First-principles data

formula & system & method & remark & harmonic wavenumber [cm-1] \\
\hline
low-cristobalite SiO₂(101) (single-silanol coverage: 4.9 nm⁻²) & band of the bend of OH bonded to La and Si (one mode per cell) at the reacting site after the step La-O-H* + Hf(NMe2)4 → La-O-Hf(NMe2)3* + HNMe2 (earlier: LaCp3 binds at O-H and loses Cp as CpH, then H2O replaces the grafted group's Cp with OH, releasing CpH (twice)), cell area 1.6 nm² & PBEsol & such values missed their lab check in r2SCAN+rVV10; another conformer than in r2SCAN+rVV10; other bonds also changed, which the equation doesn't show; the product may have lower forms & 1002 \\